First-principles data

| crystal | space group | system | theory | density of states N(E) averaged over approximately EF ± 0.4 eV [states/eV per atom] |
|---|---|---|---|---|
| La2Zn5Sn | #11 | Ca_La center (15-fold site), 1 in every 8 substituted | HSE06 | 0.376 |